| Compound | Symmetry | System | Method | net atomic charge of Ta from Bader analysis, defect charge state +2 [e] | net atomic charge of Ta from Bader analysis, defect charge state +1 [e] | net atomic charge of Ta from Bader analysis, defect charge state -2 [e] |
|---|---|---|---|---|---|---|
| Al₇ScN₈ | Cm, no. 8 | Ta_Al, ordered-alloy cell, site 2a, N coordination number 4, mean interatomic distance to these N atoms 1.91 Å | r2SCAN | 2.56 | 2.21 | 0.98 |